| formula | symmetry | case | functional | remark | result |
|---|---|---|---|---|---|
| Ga2O3 in the amorphous state | - | O atom (bonded to 3 Ga at 1.83 to 1.98 Å) (the lower in coupling of 2 such), defect-free, quenched sample 8 | r²SCAN with semicore states | such values missed their lab check; a learned potential made the glass | ¹⁷O NMR quadrupolar coupling parameter C_Q 4.30 MHz |
| TiSi2O6 in the amorphous state | - | one CO molecule | r²SCAN on r²SCAN+rVV10 geometries | not checked against measurements; a learned potential made the glass | median permeation barrier over 5 cells (highest point on the lowest-barrier path through the glass, relative to the free gas) 1.21 eV |
| Hf0.5Zr0.5O2 in the centrosymmetric orthorhombic Pbcn structure with scandium substituting for 3.12% of the cations and hydrogen for 1.56% of the anions | - | stress-free, one quasi-random Zr16Hf15ScO63H cell | PBEsol | not checked against measurements | calculated band gap Eg (counting any defect levels) 4.38 eV |
| clean amorphous InGaZnO4 surface | - | C atom (in C5HF6O2; bonded to O and 2 C; one of 2 alike) of reacted hexafluoroacetylacetone (enol) (split into C5HF6O2 (on In and Zn) and H (on O)), coverage 0.86 per nm² | r²SCAN ΔSCF on r²SCAN+rVV10 geometries | not checked against measurements; one small patch, and a learned potential made the glass; other products may be lower; less sure, as electrons probably drifted into a level that the hole pulls down | core-level C 1s binding-energy shift (relative to C bonded to O and 2 C in gaseous Hhfac, a mean over 2 such atoms) -1.00 eV; final-state (screening) part of the C 1s shift (relative to C bonded to O and 2 C in gaseous Hhfac, a mean over 2 such atoms) -1.75 eV |
| SiHCl3 adsorbed on amorphous Al2O3 with 7.2 F per nm² | - | coverage 0.90 per nm², intact | rev-vdW-DF2//r²SCAN+rVV10 | not checked against measurements; one small patch, and a learned potential made the glass; the surface is metastable, as it has a lower form; at best metastable, as a reacted form is lower in r2SCAN+rVV10 | E_ads (negative for stable adsorption) -0.61 eV |
| CH3CH2O adsorbed on Mo(110) precovered with 1.1 PhMe per nm² | - | 1.75 nm² cell | RPBE//rev-vdW-DF2 | the same calculation in rev-vdW-DF2 missed its lab check on clean surfaces; the clean surface's cell may differ in width | change in adsorption energy relative to the clean surface (positive = weaker binding) 0.12 eV |
| ferroelectric Pca2_1 ZrO2(001) film sandwiched between Ta-terminated TaN(111) electrodes under short-circuit conditions | - | 8 cation planes thick, rock-salt TaN strained to fit the film, abrupt single-domain model, polarization counted from cubic fluorite | PBEsol on r²SCAN+rVV10 geometries | not checked against measurements; an electrode reconstructed | out-of-plane electric field Ez inside the film (negative if antiparallel to P) 3.9 MV/cm |
| o-hafnium oxide | #29 | complex formed by Ti at the Hf position and a vacant O site, charge -2, spin 1, on the O site with 4 Hf at a mean 2.18 Å, about C1 symmetry, nucleus: O with 2 Hf at 2.04 Å and 1 Ti at 2.19 Å, 2.19 Å from the atom with the most spin | DD-PBE0 on HSE06 geometries | the electron may be partly the host's own; the sign means little, as η is near 1 | nuclear quadrupole coupling constant of ¹⁷O -1.23 MHz |
| HfO2/SiO2/(001) Si heterostructure | - | Si atom (bonded to 1 O at 1.66 Å, 1 S at 2.13 Å and 2 Si at 2.29 to 2.31 Å; bonded to the added S; 0.8 Å into the Si from the Si/SiO2 interface at the channel's upper face) at a Si dangling bond (backed by two Si and one O) with added SH (charge 0; at the Si/SiO2 interface at the channel's upper face) in a stack | HSE06 ΔSCF | atoms' shifts narrowly missed their lab check; one small model of the interface; the frozen core made Si's shifts 12% too large in test molecules | XPS binding-energy shift of Si 2p from the same atom's defect-free value 0.31 eV |
| reaction Ir(EtCp)(CO)2* → Ir(EtCp)(CO)* + CO* on Ir(111) precovered with 1.9 (EtCp) per nm² | - | 1.61 nm² cell | RPBE//rev-vdW-DF2 | - | transition-state energy referenced to the vapor-phase reactant 0.57 eV |
| individual manganese atom adsorbed on the (111) surface of rhodium under an equibiaxial compressive strain of 3% | - | - | RPBE | not checked against measurements | adatom migration barrier for hopping in the most favorable direction 0.093 eV |
| rhombohedral perovskite lanthanum aluminate | - | complex formed by Ca at the La position and the H interstitial, charge 0, C1 symmetry, atom: the defect's H, with 1 O, 1 Ca and 1 La as neighbours | r2SCAN | - | single-atom spring constant k_max along the stiffest direction with all other atoms clamped 35.9 eV/Å²; on-site force constant along the intermediate principal axis (all other atoms fixed) 4.38 eV/Å²; smallest eigenvalue of the on-site force-constant matrix with all other atoms held fixed 3.64 eV/Å²; decrease in harmonic zero-point energy on replacing hydrogen with deuterium 92 meV |